Computed values

α-cristobalite SiO2(101) with a single-silanol density of 4.9 nm⁻², band of the Si-O stretch of O bonded to B and Si (mixed with the bend of OH bonded to Si; motion of the slab's own bonds; one mode per cell) at the reacting site after the step O-H* + BCl3 → O-BCl2* + HCl, 1.6 nm² cell by rev-vdW-DF2 (remark: the product may have lower forms) → mean length of the bonds involved in the stretch 1.652 Å
clean a-InGaZnO4, band of the antisymmetric Al-C stretch of CH3 bonded to Al (mixed with the skeletal bend at Al bonded to two C and two O; one mode per cell) at the reacting site before the step AlMe2* → AlMe* + Me* (earlier: AlMe3 monomer dissociates at its bond to Me), 1.2 nm² cell by rev-vdW-DF2 (remark: one small patch, and a learned potential made the glass) → mean length of the bonds involved in the stretch 1.981 Å
bare ruthenium (0001) substrate, band of the symmetric Pt-C stretch of CH3 bonded to Pt (one mode per cell) at the reacting site after the step Pt(MeCp)Me3 → C9H15Pt* + H* (Pt(MeCp)Me3 dissociates at a C-H bond of the ring's methyl), 1.0 nm² cell by r²SCAN+rVV10 (remark: the product may have lower forms) → mean length of the bonds involved in the stretch 2.036 Å, Cartesian spring constant between the bonded atoms along the internuclear axis 11.2 eV/Å²
Ge(100)-(2×1), with one SH and one H on each dimer, and every SH on the same side of the row, band of the antisymmetric N-C stretch of CH3 bonded to N (3 modes per cell) at the reacting site after the step S-H* + Hf(NMe2)4 → S-Hf(NMe2)3* + HNMe2, 1.3 nm² cell by PBEsol (remark: the product may have lower forms) → mean length of the bonds involved in the stretch 1.444 Å
hydrogen-terminated Si0.5Ge0.5(100) (2×1 reconstruction, one hydrogen atom at each end of every dimer), band of the symmetric N-C stretch of CH3 bonded to N (3 modes per cell) at the reacting site after the step Si-H* + Hf(NMe2)4 → Si-Hf(NMe2)3* + HNMe2, 1.2 nm² cell by rev-vdW-DF2 (remark: one random arrangement of the alloy; the product may have lower forms) → mean length of the bonds involved in the stretch 1.454 Å
hydroxylated α-Al2O3(0001), with 15.3 bridging OH per nm², band of the symmetric C-H stretch of CH3 bonded to Si (2 modes per cell) at the reacting site before the step O-H* + O-SiMe2(NMe2)* → (O)2SiMe2* + HNMe2 (earlier: SiMe2(NMe2)2 binds at O-H and loses NMe2 as HNMe2), 1.4 nm² cell by r²SCAN+rVV10 → mean length of the bonds involved in the stretch 1.095 Å, Cartesian spring constant between the bonded atoms along the internuclear axis 29.9 eV/Å²
hydroxylated monoclinic HfO2(-111) slab carrying 2.3 bridging and 2.3 terminal OH groups per square nanometer, band of the Zr-O stretch of OH bonded to Hf and Zr (mixed with the bend of OH bonded to Hf and Zr; one mode per cell) at the reacting site after the step O-H* + ZrCl4 → O-ZrCl3* + HCl, 1.3 nm² cell by rev-vdW-DF2 (remark: the product may have lower forms) → mean length of the bonds involved in the stretch 2.079 Å
otherwise hydrogen-terminated Si(110) surface, band of the Si-H stretch of SiH bonded to three Si (2 modes per cell) at the reacting site after the step SiH2Cl2(g) → SiH2Cl* + Cl* (at two bonded surface atoms (bare Si and bare Ge)), 1.3 nm² cell by PBEsol (remark: the product may have lower forms) → mean length of the bonds involved in the stretch 1.504 Å
bare (10-10) surface of AlN, band of the antisymmetric C-H stretch of CH3 bonded to N (mixed with the C-H stretch of CH3 bonded to N; the 2nd highest in wavenumber of 3 such; 7 modes per cell) at the reacting site after the step Hf(NMe2)4 → Hf(NMe2)3* + NMe2*, 0.9 nm² cell by rev-vdW-DF2 (remark: the product may have lower forms) → mean length of the bonds involved in the stretch 1.108 Å
bare molybdenum (110) substrate, band of the Si-C stretch of CH3 bonded to Si (one mode per cell) at the reacting site after the step SiMe3(NMe2) → SiMe3* + NMe2*, 1.1 nm² cell by PBEsol (remark: the product may have lower forms) → mean length of the bonds involved in the stretch 1.902 Å
bare iridium (111) substrate, band of the symmetric Pt-C stretch of CH3 bonded to Pt (one mode per cell) at the reacting site after the step Pt(MeCp)Me3 → C9H15Pt* + H* (Pt(MeCp)Me3 dissociates at a C-H bond of the ring's methyl), 1.0 nm² cell by r²SCAN+rVV10 (remark: the product may have lower forms) → mean length of the bonds involved in the stretch 2.043 Å, Cartesian spring constant between the bonded atoms along the internuclear axis 10.9 eV/Å²
hydroxylated bixbyite Y2O3(111), with 3.1 bridging OH per nm², band of the antisymmetric C-H stretch of CH3 bonded to Si (6 modes per cell) at the reacting site after the step O-H* + SiMe3(NMe2) → O-SiMe3* + HNMe2, 1.9 nm² cell by r²SCAN+rVV10 (remark: the product may have lower forms) → mean length of the bonds involved in the stretch 1.097 Å, Cartesian spring constant between the bonded atoms along the internuclear axis 29.5 eV/Å²
β-Si3N4(0001) with 6.0 NH2 and 6.0 NH per nm², band of the Si-N stretch of NH2 bonded to Si (2 modes per cell) at the reacting site before the step N-H* + SiMe2(NMe2)2 → N-SiMe(NMe2)2* + CH4, 1.5 nm² cell by r²SCAN+rVV10 → mean length of the bonds involved in the stretch 1.728 Å, Cartesian spring constant between the bonded atoms along the internuclear axis 20.2 eV/Å²
bare (100) surface of TiN, band of the antisymmetric Ti-N stretch of N bonded to Hf and five Ti (one mode per cell) at the reacting site after the step HfCl4 → HfCl3* + Cl*, 1.2 nm² cell by r²SCAN+rVV10 (remark: the product may have lower forms) → mean length of the bonds involved in the stretch 2.222 Å, Cartesian spring constant between the bonded atoms along the internuclear axis 2.2 eV/Å²
bare tungsten (110) substrate, band of the C-H stretch of CH bonded to two C and three W (one mode per cell) at the reacting site after the step RuCp2 → Ru(C5H5)* + C5H5*, 1.1 nm² cell by rev-vdW-DF2 (remark: the product may have lower forms) → mean length of the bonds involved in the stretch 1.116 Å
hydroxylated wz-ZnO(0001) with 5.6 OH per nm² in bridging positions, band of the Zn-O stretch of OH bonded to Hf and Zn (mixed with the Zn-O stretch of O bonded to Hf and Zn; one mode per cell) at the reacting site after the step O-H* + HfCl4 → O-HfCl3* + HCl, 1.1 nm² cell by rev-vdW-DF2 (remark: the slab has an unscreened polarization field; the product may have lower forms) → mean length of the bonds involved in the stretch 1.982 Å